DFT results

## O$_8$Sr$_3$Ta$_2$ [#15]
r²SCAN results
lattice thermal conductivity along the most conductive direction at 300 K (BTE, r2SCAN): 4.46 W/(m K)

## As$_3$Cd$_2$PSn$_2$ [#5]
r2SCAN+rVV10 results
lattice thermal conductivity along the most conductive direction at 300 K (BTE, r2SCAN): 8.65 W/(m K)

## InNaSn$_2$ [#19]
r2SCAN+rVV10 results
lattice thermal conductivity along the most conductive direction at 300 K (BTE, r2SCAN): 1.08 W/(m K)

## orthorhombic beryllium silicon nitride [#33], temperature: 300
r²SCAN results
lattice thermal conductivity along the most conductive direction at 300 K (BTE, r2SCAN): 147.95 W/(m K)
isotropic average of the lattice thermal conductivity tensor at 300 K without isotopic disorder (phonon Boltzmann equation, r2SCAN meta-GGA): 149.80 W/(m K)
four-phonon (4ph) share of scattering among the phonons responsible for heat transport at 300 K from the Peierls–Boltzmann equation in r2SCAN: 1.8 %
phonon mean-free-path at a normalised accumulated thermal conductivity of 0.5 at 300 K (Peierls–Boltzmann equation, r²SCAN): 198.4 nm
phononic thermal conductivity κ$_{ph}$ parallel to the crystallographic a axis at 300 K from the BTE at the r2SCAN level: 145.16 W/(m K)
b-axis κ$_l$ at T = 300 K obtained by solving the BTE with the r²SCAN functional: 140.23 W/(m K)

## Cu$_2$MgSnTe$_4$ [#121]
r2SCAN+rVV10 results
lattice thermal conductivity along the most conductive direction at 300 K (BTE, r2SCAN): 6.46 W/(m K)

## O$_4$PtSn [#109]
r²SCAN results
lattice thermal conductivity along the most conductive direction at 300 K (BTE, r2SCAN): 24.90 W/(m K)

## AgInSeTe [#9]
r2SCAN+rVV10 results
lattice thermal conductivity along the most conductive direction at 300 K (BTE, r2SCAN): 1.02 W/(m K)

## ScAl3N4 [Amm2]
r²SCAN results
lattice thermal conductivity along the most conductive direction at 300 K (BTE, r2SCAN): 117.52 W/(m K)

## GaO$_3$Sc [#62], temperature: 300
r²SCAN results
lattice thermal conductivity along the most conductive direction at 300 K (BTE, r2SCAN): 5.47 W/(m K)
isotropic average of the lattice thermal conductivity tensor at 300 K without isotopic disorder (phonon Boltzmann equation, r2SCAN meta-GGA): 5.02 W/(m K)
four-phonon (4ph) share of scattering among the phonons responsible for heat transport at 300 K from the Peierls–Boltzmann equation in r2SCAN: 9.8 %
phonon mean-free-path at a normalised accumulated thermal conductivity of 0.5 at 300 K (Peierls–Boltzmann equation, r²SCAN): 19.0 nm
phononic thermal conductivity κ$_{ph}$ parallel to the crystallographic a axis at 300 K from the BTE at the r2SCAN level: 5.47 W/(m K)
b-axis κ$_l$ at T = 300 K obtained by solving the BTE with the r²SCAN functional: 4.70 W/(m K)

## Ag$_2$Ga$_2$S$_3$Te [#5]
r²SCAN results
lattice thermal conductivity along the most conductive direction at 300 K (BTE, r2SCAN): 0.70 W/(m K)

## erbium stannate pyrochlore
r²SCAN results
lattice thermal conductivity along the most conductive direction at 300 K (BTE, r2SCAN): 3.13 W/(m K)

## KPt$_2$Se$_3$ [#166]
r2SCAN+rVV10 results
lattice thermal conductivity along the most conductive direction at 300 K (BTE, r2SCAN): 4.97 W/(m K)

## Ba2YGaTe5 [Cmc21]
r2SCAN+rVV10 results
lattice thermal conductivity along the most conductive direction at 300 K (BTE, r2SCAN): 2.59 W/(m K)

## Cu$_2$In$_2$STe$_3$ [#5]
r2SCAN+rVV10 results
lattice thermal conductivity along the most conductive direction at 300 K (BTE, r2SCAN): 5.82 W/(m K)

## Mg2Zn3SeS4 [Cm], temperature: 300
r2SCAN+rVV10 results
lattice thermal conductivity along the most conductive direction at 300 K (BTE, r2SCAN): 12.45 W/(m K)
isotropic average of the lattice thermal conductivity tensor at 300 K without isotopic disorder (phonon Boltzmann equation, r2SCAN meta-GGA): 10.74 W/(m K)
four-phonon (4ph) share of scattering among the phonons responsible for heat transport at 300 K from the Peierls–Boltzmann equation in r2SCAN: 8.6 %
phonon mean-free-path at a normalised accumulated thermal conductivity of 0.5 at 300 K (Peierls–Boltzmann equation, r²SCAN): 162.0 nm
phononic thermal conductivity κ$_{ph}$ parallel to the crystallographic a axis at 300 K from the BTE at the r2SCAN level: 10.13 W/(m K)
b-axis κ$_l$ at T = 300 K obtained by solving the BTE with the r²SCAN functional: 12.45 W/(m K)

## BiO$_6$SbW [#5]
r²SCAN results
lattice thermal conductivity along the most conductive direction at 300 K (BTE, r2SCAN): 3.71 W/(m K)

## chalcopyrite silver gallium sulfide
r2SCAN+rVV10 results
lattice thermal conductivity along the most conductive direction at 300 K (BTE, r2SCAN): 0.97 W/(m K)

## Ge$_3$O$_8$Sn [#154]
r²SCAN results
lattice thermal conductivity along the most conductive direction at 300 K (BTE, r2SCAN): 4.16 W/(m K)

## CaAs2P [P-1], temperature: 300
r2SCAN+rVV10 results
remark: without scattering by electrons
lattice thermal conductivity along the most conductive direction at 300 K (BTE, r2SCAN): 4.75 W/(m K)
isotropic average of the lattice thermal conductivity tensor at 300 K without isotopic disorder (phonon Boltzmann equation, r2SCAN meta-GGA): 3.14 W/(m K)
phononic thermal conductivity κ$_{ph}$ parallel to the crystallographic a axis at 300 K from the BTE at the r2SCAN level: 2.29 W/(m K)
b-axis κ$_l$ at T = 300 K obtained by solving the BTE with the r²SCAN functional: 2.63 W/(m K)
phonon thermal conductivity along the c axis at 300 K from r2SCAN Boltzmann transport calculations: 4.73 W/(m K)

## chalcopyrite copper aluminum diselenide
r²SCAN results
lattice thermal conductivity along the most conductive direction at 300 K (BTE, r2SCAN): 6.07 W/(m K)

## Ga$_2$Mg$_3$Se$_6$ [#146]
r2SCAN+rVV10 results
lattice thermal conductivity along the most conductive direction at 300 K (BTE, r2SCAN): 4.47 W/(m K)

## K$_2$Mg$_3$P$_4$Si [#21]
r²SCAN results
lattice thermal conductivity along the most conductive direction at 300 K (BTE, r2SCAN): 2.50 W/(m K)

## Cu$_2$S$_2$Se$_2$SiZn [#7], temperature: 300
r²SCAN results
lattice thermal conductivity along the most conductive direction at 300 K (BTE, r2SCAN): 4.53 W/(m K)
isotropic average of the lattice thermal conductivity tensor at 300 K without isotopic disorder (phonon Boltzmann equation, r2SCAN meta-GGA): 4.36 W/(m K)
four-phonon (4ph) share of scattering among the phonons responsible for heat transport at 300 K from the Peierls–Boltzmann equation in r2SCAN: 11.0 %
phonon mean-free-path at a normalised accumulated thermal conductivity of 0.5 at 300 K (Peierls–Boltzmann equation, r²SCAN): 157.8 nm
phononic thermal conductivity κ$_{ph}$ parallel to the crystallographic a axis at 300 K from the BTE at the r2SCAN level: 4.16 W/(m K)
b-axis κ$_l$ at T = 300 K obtained by solving the BTE with the r²SCAN functional: 4.31 W/(m K)

## PaCF [R-3m], temperature: 300
r²SCAN results
lattice thermal conductivity along the most conductive direction at 300 K (BTE, r2SCAN): 9.98 W/(m K)
isotropic average of the lattice thermal conductivity tensor at 300 K without isotopic disorder (phonon Boltzmann equation, r2SCAN meta-GGA): 8.16 W/(m K)
four-phonon (4ph) share of scattering among the phonons responsible for heat transport at 300 K from the Peierls–Boltzmann equation in r2SCAN: 4.9 %
phonon mean-free-path at a normalised accumulated thermal conductivity of 0.5 at 300 K (Peierls–Boltzmann equation, r²SCAN): 41.6 nm
phononic thermal conductivity κ$_{ph}$ parallel to the crystallographic a axis at 300 K from the BTE at the r2SCAN level: 9.98 W/(m K)
b-axis κ$_l$ at T = 300 K obtained by solving the BTE with the r²SCAN functional: 9.98 W/(m K)

## OSZn$_2$ [#122]
r²SCAN results
lattice thermal conductivity along the most conductive direction at 300 K (BTE, r2SCAN): 22.06 W/(m K)

## Ge$_2$SSe [#26]
r2SCAN+rVV10 results
lattice thermal conductivity along the most conductive direction at 300 K (BTE, r2SCAN): 9.52 W/(m K)

## In4AsP3 [I-42m], temperature: 300
r2SCAN+rVV10 results
lattice thermal conductivity along the most conductive direction at 300 K (BTE, r2SCAN): 39.95 W/(m K)
isotropic average of the lattice thermal conductivity tensor at 300 K without isotopic disorder (phonon Boltzmann equation, r2SCAN meta-GGA): 39.15 W/(m K)
four-phonon (4ph) share of scattering among the phonons responsible for heat transport at 300 K from the Peierls–Boltzmann equation in r2SCAN: 28.0 %
phonon mean-free-path at a normalised accumulated thermal conductivity of 0.5 at 300 K (Peierls–Boltzmann equation, r²SCAN): 837.3 nm
phononic thermal conductivity κ$_{ph}$ parallel to the crystallographic a axis at 300 K from the BTE at the r2SCAN level: 39.95 W/(m K)
b-axis κ$_l$ at T = 300 K obtained by solving the BTE with the r²SCAN functional: 39.95 W/(m K)

## Ba2ZnWO6 [Fm-3m]
r²SCAN results
lattice thermal conductivity along the most conductive direction at 300 K (BTE, r2SCAN): 4.53 W/(m K)

## AgCd$_2$InSe$_4$ [#121], temperature: 300, grain: 20
r2SCAN+rVV10 results
lattice thermal conductivity along the most conductive direction at 300 K (BTE, r2SCAN): 1.44 W/(m K)
isotropic average of the lattice thermal conductivity tensor at 300 K without isotopic disorder (phonon Boltzmann equation, r2SCAN meta-GGA): 1.41 W/(m K)
four-phonon (4ph) share of scattering among the phonons responsible for heat transport at 300 K from the Peierls–Boltzmann equation in r2SCAN: 42.6 %
phonon mean-free-path at a normalised accumulated thermal conductivity of 0.5 at 300 K (Peierls–Boltzmann equation, r²SCAN): 29.0 nm
phononic thermal conductivity κ$_{ph}$ parallel to the crystallographic a axis at 300 K from the BTE at the r2SCAN level: 1.38 W/(m K)
b-axis κ$_l$ at T = 300 K obtained by solving the BTE with the r²SCAN functional: 1.38 W/(m K)

## half-Heusler NiSnTh
r2SCAN+rVV10 results
lattice thermal conductivity along the most conductive direction at 300 K (BTE, r2SCAN): 7.04 W/(m K)

## La3AlO6 [Cmc21]
r²SCAN results
lattice thermal conductivity along the most conductive direction at 300 K (BTE, r2SCAN): 3.81 W/(m K)

## Lu2Te3 [Fddd]
r²SCAN results
lattice thermal conductivity along the most conductive direction at 300 K (BTE, r2SCAN): 2.52 W/(m K)
increase in κ$_L$ from natural abundance to isotopically pure at 300 K in r2SCAN: 0.45 %